Calculated properties

Q: What does r2SCAN give for an In atom (bonded to 5 O; 2.54 Å from the defect) at an O vacancy (charge +2; the missing O was bonded to 2 In and 1 Ga; nearest metals Ga at 1.7 Å, In at 2.5 Å, In at 2.7 Å, Zn at 3.1 Å and In at 3.4 Å) in reduced-density amorphous InGaZnO4 (ρ = 4.75 g cm⁻³) (remark: such values missed their lab check, which had only other elements; a learned potential made the glass)?
A: The ¹¹⁵In NQCC (C_Q) is 400 MHz and the EFG asymmetry parameter η is 0.82.